Q: What does r2SCAN+rVV10 give for a surface Si atom (bonded to 3 Co and 3 Si, and to Cl and Mo of the adsorbate; 0.1 Å below the adsorbate-free surface's top heavy atom) beside intact adsorbed MoOCl4 on bare CoSi2(111), ending in a Si-Co-Si trilayer (coverage 0.91 per nm²) (remark: partly dissociated, with a bond stretched by over 18%; at best metastable, as a reacted form is lower)?
A: The shortest Si–Co bond length is 2.20 Å, the max. Si-Co bond distance is 2.30 Å, the min. Si-Si bond distance is 2.54 Å, the longest Si–Si bond length is 2.57 Å, the length of the Si-Cl bond to the adsorbed species is 2.32 Å and the length of the Si-Mo bond to the adsorbed species is 2.61 Å.